| Crystal | Space group | Case | Functional | Remark | Result |
|---|---|---|---|---|---|
| La6In2N | Fm-3m | (111) surface, 17.5 Å film | HSE06 | - | DOS near E$_F$ (about ±0.2 eV) 0.668 states/eV per atom |
| monoclinic CoNi$_4$ | C2/m | (100) surface, 10.6 Å film | PBEsol | - | DOS near E$_F$ (about ±0.2 eV) 1.405 states/eV per atom; DOS spin polarization near E$_F$ -77.38 %; largest single-site spin moment (m$_{max}$) 1.783 μ_B |
| orthorhombic AgInBi | Immm | (001) surface, 11.7 Å film | r2SCAN+D4 | doubtful | DOS near E$_F$ (about ±0.2 eV) 0.556 states/eV per atom |
| orthorhombic PrAuAl | Pnma | (010) surface, 4.5 Å film | PBEsol+SOC | - | DOS near E$_F$ (about ±0.2 eV) 2.949 states/eV per atom; largest single-site spin moment (m$_{max}$) 2.198 μ_B; largest absolute orbital contribution to an atom's magnetic moment 1.564 μ_B |
| tetragonal MgZr$_2$Rh | P4mm | (110) surface, 9.1 Å film | v2-sregTM | - | DOS near E$_F$ (about ±0.2 eV) 0.820 states/eV per atom |
| CsCl-type ScPt | - | (110) surface, 11.5 Å film | r2SCAN+SOC | - | DOS near E$_F$ (about ±0.2 eV) 0.515 states/eV per atom |
| VMo | P4/nmm | (101) surface, 10.9 Å film | LDA | - | DOS near E$_F$ (about ±0.2 eV) 0.978 states/eV per atom |
| LaScGa2 | Fm-3m | (110) surface, 10.0 Å film | LDA | - | DOS near E$_F$ (about ±0.2 eV) 0.919 states/eV per atom |
| monoclinic Ti$_2$TaW$_2$Mo$_4$ | C2/m | (001) surface, 6.7 Å film | EV93 | - | DOS near E$_F$ (about ±0.2 eV) 1.107 states/eV per atom |
| La$_3$Ag$_2$Zn | - | film, in (110) orientation,, about 11 Å thick ({110} on the underlying cubic axes), with Y for the outermost La | PBEsol+D3(BJ)-ATM | - | DOS near E$_F$ (about ±0.2 eV) 1.082 states/eV per atom |
| TiTa2Ge2 | P4/mbm | - | HSEsol | - | DOS near E$_F$ (about ±0.2 eV) 0.229 states/eV per atom |
| rhombohedral PtNi$_3$ | R$\bar{3}$m | (11$\bar{2}$0) surface, 7.8 Å film | LDA | - | DOS near E$_F$ (about ±0.2 eV) 1.847 states/eV per atom; DOS spin polarization near E$_F$ -72.40 %; largest single-site spin moment (m$_{max}$) 0.809 μ_B |